{"formula": "CdF2 (111)", "case": "reaction Cd(OCH3)2* → Cd vacancy + Cd(OCH3)2(g) at a top Cd atom (originally bonded to 7 F), A = 1.50 nm² per surface cell", "xc": "rev-vdW-DF2//r²SCAN+rVV10", "remark": "not checked against measurements; a state may be metastable", "ΔE_des of the etch product [eV]": 4.10}
{"formula": "β-phase Ga2O3 (C2/m) at a doping level of 1.6×10²¹ cm⁻³ (Se substituting for 4.17% of the Ga atoms)", "case": "uncharged dopants in a regular array, each next to 4 oxygen atoms, r2SCAN lattice as before doping, mirror-only site symmetry, SOC ignored", "xc": "HSE06 on r²SCAN geometries", "remark": "not checked against measurements; another form is close in energy, and other methods may prefer it", "computed band center of the minority-spin Se p states within the gap relative to E_VBM [eV]": 4.17, "computed onset of the minority-spin Se p-derived gap state above the VBM [eV]": 4.13, "computed E_top(Se p, minority spin, in gap) − E_VBM [eV]": 4.20, "fractional occupation of the minority-spin Se p level within the gap [%]": 0.0, "fraction on the selenium atom of the minority-spin Se p level in the gap [%]": 56}
{"formula": "(0001) surface of β-Si3N4 covered with NH2 (6.0 nm⁻²) and NH (6.0 nm⁻²)", "case": "reaction N-Zr(NH2)(NMe2)2* + NH3 → N-Zr(NH2)2(NMe2)* + HNMe2 (co-reactant's ligand exchange; following N-H* + Zr(NMe2)4 → N-Zr(NMe2)3* + HNMe2 and then N-Zr(NMe2)3* + NH3 → N-Zr(NH2)(NMe2)2* + HNMe2; the grafted Zr is bonded to one NH and one NH2 of the surface), lateral cell size 1.50 nm²", "xc": "transition-state theory on HSE06-D3(BJ)//r²SCAN+rVV10 with a CCSD(T) cluster correction", "remark": "r2SCAN+rVV10 missed its lab check on barriers; the products lie above the transition state", "common logarithm of the rate coefficient in s⁻¹ for reaction from the adsorbed state at T = 300 °C": 5.8, "common logarithm of the rate coefficient in s⁻¹ for reaction from the adsorbed state at T = 400 °C": 6.9}
{"formula": "w-aluminum nitride", "case": "substitutional Cl impurity at the N site, M_tot = 0 μ_B at q = +2, M_tot = 1 μ_B at q = +1", "xc": "HISS", "generalised configuration coordinate offset ΔQ between the +2 and +1 charge states [amu^½ Å]": 1.88, "maximum atomic displacement between charge states +2 and +1 [Å]": 0.24}